Calculated properties

DFT-PBEsol gives La4CuIn3 in #25 (+0.5% strain applied along the [010] axis) a cell volume per atom of 29.6 Å^3/atom.
DFT-r2SCAN predicts that ZrTa5Pt2 in #115 has a cell volume per atom of 17.6 Å^3/atom.
r2SCAN+D4 predicts that CsBrF2 in #58 has a cell volume per atom of 27.3 Å^3/atom.
PET-OMAD-S (machine-learned potential) predicts that Al2In3Ga3N8 in P3m1 has a cell volume per atom of 12.7 Å^3/atom.